Computed values

SnGeSi (space group Imm2), +3% uniaxial strain along [100] | LAK | strain energy per atom 7.978 meV/atom | uniaxial stress σ (positive in tension) 3.121 GPa
Co2Ni2CuPd (space group P3m1), +2% uniaxial strain along [0001] | EAM (force field) | strain energy per atom 3.331 meV/atom | uniaxial stress σ (positive in tension) 4.419 GPa
BiSb₃Te₆ (space group R3m), +0.5% biaxial strain in the (0001) plane | DFT-LDA | strain energy per atom 0.352 meV/atom | average in-plane stress (σxx + σyy)/2 (tensile > 0) 0.348 GPa
ZrTi₆N₇ (space group C2/m), -0.75% biaxial strain in the (001) plane | GFN1-xTB (tight binding) | strain energy per atom 0.960 meV/atom | average in-plane stress (σxx + σyy)/2 (tensile > 0) -3.175 GPa
ordered YSc₀.₅Al₀.₅N₂ (space group R3̄m), +1.5% biaxial strain in the (10-10) plane | DFT (r2SCAN) | strain energy per atom 6.078 meV/atom | average in-plane stress (σxx + σyy)/2 (tensile > 0) 5.153 GPa
zinc-blende GaAs (space group F-43m), +3% shear strain between [110] and [001] | PBE+D3 | strain energy per atom 3.471 meV/atom | shear stress τ 1.557 GPa
Rb₂PbO₃ (space group Cmcm), +1.6% uniaxial strain along [100], other dimensions held | DFT (PBEsol) | strain energy per atom 0.868 meV/atom | uniaxial stress σ (positive in tension) 1.069 GPa
GaAl₂P₃ (space group P3m1), -1% biaxial strain in the (11-20) plane | PET-OMAD-S (machine-learned potential) | strain energy per atom 2.077 meV/atom | average in-plane stress (σxx + σyy)/2 (tensile > 0) -1.652 GPa
SrNb₂C₂ (space group P2/m), -1% biaxial strain in the (001) plane | PET-OMat-S (machine-learned potential) | strain energy per atom 2.197 meV/atom | average in-plane stress (σxx + σyy)/2 (tensile > 0) -2.040 GPa
Ag3Cu3Sn2 (space group Pm), -3% biaxial strain in the (001) plane, other dimensions held | PET-OMAD-S (machine-learned potential) | strain energy per atom 22.68 meV/atom | average in-plane stress (σxx + σyy)/2 (tensile > 0) -8.325 GPa
ZnPbO₂ (space group P4mm), -1% uniaxial strain along [100] | optB88-vdW | strain energy per atom -0.136 meV/atom | uniaxial stress σ (positive in tension) 0.177 GPa
altaite (PbTe), -1.5% uniaxial strain along [111] | CHGNet 0.3.0 (machine-learned potential) | strain energy per atom 0.303 meV/atom | uniaxial stress σ (positive in tension) -0.176 GPa
α′-Ag₃In (space group Pm3̄m), +3% uniaxial strain along [001] | rVV10 (remark: doubtful: the k-mesh, or the interpolation on it, may be too coarse) | strain energy per atom -1.787 meV/atom | uniaxial stress σ (positive in tension) -0.070 GPa
ordered Sc₀.₅Ga₀.₅N (space group R3̄m), -0.5% biaxial strain in the (0001) plane | PET-MAD-S 1.6 (machine-learned potential) | strain energy per atom 0.881 meV/atom | average in-plane stress (σxx + σyy)/2 (tensile > 0) -2.753 GPa
ordered Ga₀.₅In₀.₅As₀.₅Sb₀.₅ (space group Pmm2), +4.5% shear strain between [100] and [010] | PBE+D3 | strain energy per atom 3.191 meV/atom | shear stress τ 0.790 GPa
CuRh₂Se₄ (space group Fd3̄m), -1% biaxial strain in the (110) plane | DFT (PBEsol) | strain energy per atom 1.205 meV/atom | average in-plane stress (σxx + σyy)/2 (tensile > 0) -1.065 GPa
Zn₆SeTe₅ (space group P3m1), -1% uniaxial strain along [1-100] | Stillinger-Weber (force field) | strain energy per atom 0.548 meV/atom | uniaxial stress σ (positive in tension) -0.649 GPa
Ce2SnPbO6 (space group R3), +3% biaxial strain in the (0001) plane | PET-OMat-S (machine-learned potential) (remark: doubtful) | strain energy per atom 14.87 meV/atom | average in-plane stress (σxx + σyy)/2 (tensile > 0) 4.429 GPa
Pd2GeSi (space group Pmc21), +3% biaxial strain in the (001) plane, other dimensions held | PET-OMAD-S (machine-learned potential) | strain energy per atom 24.53 meV/atom | average in-plane stress (σxx + σyy)/2 (tensile > 0) 7.979 GPa
PbTiO₃ (space group P4mm), +1.2% biaxial strain in the (001) plane | DFT (PBEsol) | strain energy per atom 1.835 meV/atom | average in-plane stress (σxx + σyy)/2 (tensile > 0) 1.994 GPa
LiOsO3 (space group R-3c), -1.5% biaxial strain in the (0001) plane | PET-OMAD-S (machine-learned potential) | strain energy per atom 3.903 meV/atom | average in-plane stress (σxx + σyy)/2 (tensile > 0) -4.378 GPa
LuAgV₄O₁₂ (space group P1̄), -1% biaxial strain in the (001) plane | MACE-MPA-0 (machine-learned potential) | strain energy per atom 0.963 meV/atom | average in-plane stress (σxx + σyy)/2 (tensile > 0) -0.979 GPa
zeta′-Au₅Sn, +1.6% biaxial strain in the (10-10) plane | DFT (r2SCAN) (remark: doubtful) | strain energy per atom 2.948 meV/atom
B2 CoFe (space group Pm3̄m), -1.2% biaxial strain in the (001) plane | MEAM (force field) | strain energy per atom 1.476 meV/atom | average in-plane stress (σxx + σyy)/2 (tensile > 0) -1.622 GPa
Li3Co2NiO6 (space group C2/m), +1.6% biaxial strain in the (001) plane | PET-OMat-S (machine-learned potential) | strain energy per atom 3.011 meV/atom | average in-plane stress (σxx + σyy)/2 (tensile > 0) 3.623 GPa
cubic BaZrO₃, +2.4% uniaxial strain along [111] | rigid-ion Morse (force field) | strain energy per atom 5.619 meV/atom | uniaxial stress σ (positive in tension) 5.101 GPa
LaFeNi4 (space group P-6m2), +2.25% biaxial strain in the (0001) plane, other dimensions held | MACE-MPA-0 (machine-learned potential) | strain energy per atom 11.29 meV/atom | average in-plane stress (σxx + σyy)/2 (tensile > 0) 5.126 GPa
ordered Sr₀.₅Ca₀.₅O (space group P6̄m2), +1% uniaxial strain along [1-100] | PET-OMAD-S+D3(BJ) (machine-learned potential) | strain energy per atom 0.658 meV/atom | uniaxial stress σ (positive in tension) 1.497 GPa
ordered InGa₀.₅Al₀.₅O₃ (space group Cm), +2.25% shear strain between [001] and [010] | DFT (PBEsol) | strain energy per atom 0.606 meV/atom | shear stress τ 0.753 GPa
wurtzite ZnO (space group P63mc), +1% uniaxial strain along [11-20] | PET-MAD-S 1.6 (machine-learned potential) | strain energy per atom 0.369 meV/atom | uniaxial stress σ (positive in tension) 1.077 GPa
NaAlAsI (space group Fmmm), -1% biaxial strain in the (010) plane | MACE-MPA-0+D3(BJ) (machine-learned potential) | strain energy per atom 1.211 meV/atom | average in-plane stress (σxx + σyy)/2 (tensile > 0) -0.758 GPa
spinel LiV₂O₄, -4.5% uniaxial strain along [001], other dimensions held | CHGNet 0.3.0 (machine-learned potential) | strain energy per atom 5.487 meV/atom | uniaxial stress σ (positive in tension) -4.231 GPa